Simulation summary

| Compound | Space group | Case | Functional | Result |
|---|---|---|---|---|
| L12 Fe3Ge(111) surface | - | 8.3 Å thick | WC | density of states within about 0.2 eV of the Fermi level 0.698 states/eV per atom; spin polarisation near the Fermi level -46.08 %; largest spin moment on one atom 2.290 μB |
| tetragonal Sn5RhLa | P4/mmm, tetragonal | Rh_La[0], 28 atoms per supercell | SOGGA | density of states within about 0.4 eV of the Fermi level 0.458 states/eV per atom |
| orthorhombic Ga8P6AsSb | Amm2, orthorhombic | V_Ga[0] (next to 3 P and 1 Sb), 32 atoms per supercell | PBEsol | calculated widest gap near the Fermi level 0.395 eV; calculated gap between filled and empty levels 0.000 eV |
| trigonal IrRu(10-10) surface | P-3m1, trigonal | 7.0 Å thick | WC | calculated band gap 0.0 eV |